Q: What does r²SCAN+SOC give for the (110) surface plane of B2 LiTl (thickness t = 7.2 Å)?
A: The E_surf is 0.50 J m-2.

Q: What does WC give for Ga substituting for Co in NaH3Co2Mo2O10 (C2/m) (1 in 4) (remark: doubtful: it includes the strain energy of another functional's geometry)?
A: The energy of substitution is -2.16 eV.